{"formula": "NH2 adsorbed on (112)-oriented, Si-terminated tetragonal WSi2 after prior adsorption of 7.2 N atoms/nm²", "case": "surface cell area 1.24 nm²", "xc": "rev-vdW-DF2", "remark": "this method missed its lab check on clean surfaces; the surface itself rearranges", "formation energy referenced to gas-phase NH3 and H2 [eV]": -1.16, "coverage-induced change in adsorption energy from the clean surface (positive if weaker) [eV]": -0.09}
{"formula": "CH adsorbed on Al/Cu-terminated η2-CuAl(001) (axes b < c < a)", "xc": "RPBE//rev-vdW-DF2", "remark": "the same calculation in rev-vdW-DF2 missed its lab check", "formation energy referenced to gas-phase CH4 and H2 [eV]": 1.68}
{"formula": "CH3O adsorbed on Rh(111) precovered with 1.9 acac per nm²", "case": "1.57 nm² cell, acac: acetylacetonate", "xc": "rev-vdW-DF2", "remark": "this method missed its lab check on clean surfaces", "formation energy w.r.t. CH4(g) + H2O(g) + H2(g) [eV]": 0.82}
{"formula": "interstitial H near the interface of Si3N4 on Si(111)", "case": "0.6 Å into the amorphous Si3N4 from interface 1, bonded to 1 N at charge +1, bonded to 1 Si at charge -1, Fermi level at the VBM of Si, against H2 molecules", "xc": "HSE06 hybrid DFT", "remark": "one site in one model; its depth differs with its charge; not checked against measurements", "ΔHf (q = +1) [eV]": -1.84}